Calculated properties

r²SCAN predicts that a (110) film of HfFeRhAl (about 9 Å thick) (remark: doubtful) has a WF of 4.33 eV.
r2SCAN+SOC gives the orthorhombic HfNb2P (010) surface (Cmcm, No. 63) (4.9 Å film) a WF of 3.75 eV.
HISS+SOC predicts that the cubic MgYNiCu (110) surface (F-43m, No. 216) (4.6 Å film) has a WF of 2.80 eV.
evGW@r2SCAN gives a neutral Ge vacancy in Cs2Hg3Ge2S8 (P-1) (30-atom cell) a calculated widest gap in the density of states around EF of 3.162 eV and a calculated HOMO-LUMO gap of 3.162 eV.
PET-MAD-S 1.6 (machine-learned potential) predicts that Sb substituting for Pb (next to 1 S and 5 Te) in Pb6STe5 (P-1) (1 in 12) has a substitutional energy of 1.38 eV.
SOGGA gives a rhodium-on-silicon substitution (Rh_Si) (6-fold site) in hexagonal Pt2Si3 (P63/mmc, No. 194) (4.17% Rh) a density of states within about 0.4 eV of the Fermi energy of 0.297 states/eV per atom.
GGA-PBEsol gives the (110) surface of Ti2CoPd (P4/mmm) (7.9 Å film) a WF of 4.07 eV.
HSE predicts that the hexagonal CrMo2CN2 (11-20) surface (P-6m2, No. 187) (8.5 Å film) has a calculated band gap Eg of 0.00 eV.
TM gives the tetragonal Ag4Al3 (001) surface (I4/mmm, No. 139) (13.9 Å film) a density of states within about 0.2 eV of the Fermi energy of 0.467 states/eV per atom.
r²SCAN predicts that monoclinic Cd6Te3S2Se (Cm, No. 8) has a directionally averaged hole effective mass (harmonic mean) of 0.283 m_0 and a mixing energy relative to Cd6S5Se and Cd6Te5Se in the Cm structure of 18.80 meV/atom.
OFR2 gives a sodium-on-calcium substitution (Na_Ca) in trigonal CaLaAl2Si2 (P-3m1, No. 164) (1 in 4) a substitutional energy of 1.51 eV.
r²SCAN gives Au4Sn2Bi3 (C2/m) a density of states within about 0.2 eV of the Fermi energy of 0.463 states/eV per atom.
r2SCAN+D4 predicts that a mercury-on-cadmium substitution (Hg_Cd) in cubic Rb2MgCdF6 (Fm-3m, No. 225) (1 in 4) has a substitutional energy of 2.77 eV.
r2SCAN+SOC predicts that the (101) surface of LaCr2P2 (I4/mmm) (7.1 Å film) has a net spin moment of 0.90 μB per atom.
PET-OMat-S (machine-learned potential) predicts that the rhombohedral Y3Sc2 (11-20) surface (R-3m, No. 166) (3.4 Å film) has a surface formation energy of 1.16 J/m^2.
PBEsol+D3 predicts that a two-dimensional crystal of InGeTe3 has an IP of 5.18 eV.